Calculated properties

| Compound | Theory | Remark | Adsorption energy from the free atom (negative if bound) [eV] |
|---|---|---|---|
| Ag/Ta(110) (single adatom, 3% biaxial tensile strain) | RPBE | the same calculation in r2SCAN+rVV10 missed its lab check on metal adatoms | -2.568 |
| Au adatom on Al(100) | PBEsol | the same calculation in r2SCAN+rVV10 missed its lab check on metal adatoms | -4.491 |
| a single Cl adatom on Ir(110) | PBEsol | not checked against measurements | -3.884 |
| adsorbed Au monomer on compressively strained Cu(100) (1.5%, biaxial) | RPBE | the same calculation in r2SCAN+rVV10 missed its lab check on metal adatoms | -2.674 |
| Zr adatom on Mg(0001) | RPBE | the same calculation in r2SCAN+rVV10 missed its lab check on metal adatoms | -2.538 |
| single Zn atom adsorbed on monolayer WSe2 | HSE06+D3(BJ)//r²SCAN+rVV10 | the same calculation in r2SCAN+rVV10 missed its lab check on metal adatoms | -0.428 |
| single W atom adsorbed on Si(111) with a monolayer of F (one atop each top-layer Si atom) | HSE06+D3(BJ)//r²SCAN+rVV10 | the same calculation in r2SCAN+rVV10 missed its lab check on metal adatoms; the adatom is metastable, as it's lower once it enters or rearranges the surface; an idealized termination | -3.253 |
| a single Fe adatom on bare MgO(100) | r²SCAN+rVV10 | this method missed its lab check on metal adatoms | -1.708 |
| Zn adatom on bare TiC(100) | RPBE | the same calculation in r2SCAN+rVV10 missed its lab check on metal adatoms | -0.045 |
| a single Ag adatom on bare CoSi2(111), ending in a Si-Co-Si trilayer | rev-vdW-DF2 | the same calculation in r2SCAN+rVV10 missed its lab check on metal adatoms | -2.941 |
| isolated W adatom on Pt(111) covered with 0.25 ML of I | r²SCAN+rVV10 | this method missed its lab check on metal adatoms; the program warned about an electronic state; the slab's magnetism may be an artefact; the added element's arrangement is assumed | -7.335 |
| Mg adatom on Rh(100) | RPBE | the same calculation in r2SCAN+rVV10 missed its lab check on metal adatoms | -2.500 |
| a single S adatom on bare β-Si3N4(0001) | r²SCAN+rVV10 | not checked against measurements; the adatom is metastable, as it's lower once it enters or rearranges the surface; the surface is metastable, as it has a lower form | -3.749 |
| a single H adatom on Os(0001) | PBEsol | not checked against measurements | -3.050 |
| adsorbed Zn monomer on ML 1T-PtSe2 | r²SCAN+rVV10 | this method missed its lab check on metal adatoms | -0.335 |
| W adatom on graphene, biaxial tensile strain ε = 3%, single-adatom limit | rev-vdW-DF2 | the same calculation in r2SCAN+rVV10 missed its lab check on metal adatoms; functionals disagree on its spin | -1.181 |
| Co adatom on bare ZrN(100) | rev-vdW-DF2 | the same calculation in r2SCAN+rVV10 missed its lab check on metal adatoms; the program warned about an electronic state | -3.252 |
| Zr adatom on Ru(10-10) | PBEsol | the same calculation in r2SCAN+rVV10 missed its lab check on metal adatoms | -8.152 |
| Ti/Ag(111) (single adatom, 1.5% biaxial tensile strain) | r²SCAN+rVV10 | this method missed its lab check on metal adatoms | -2.560 |
| Al/Ti(0001) (single adatom, 1.5% biaxial tensile strain) | RPBE | the same calculation in r2SCAN+rVV10 missed its lab check on metal adatoms | -3.216 |
| Si adatom on bare InAs(110) | HSE06+D3(BJ)//r²SCAN+rVV10 | not checked against measurements; the adatom is metastable, as it's lower once it enters or rearranges the surface | -2.977 |
| single Y atom adsorbed on monolayer WS2 | rev-vdW-DF2 | the same calculation in r2SCAN+rVV10 missed its lab check on metal adatoms | -1.924 |
| a single Mn adatom on Nb(110) | RPBE | the same calculation in r2SCAN+rVV10 missed its lab check on metal adatoms | -2.649 |
| single Zn adatom on α-quartz SiO2(0001) with 9.7 geminal silanols per nm² | rev-vdW-DF2 | the same calculation in r2SCAN+rVV10 missed its lab check on metal adatoms; the adatom is only metastable, as it can react with the surface | -0.110 |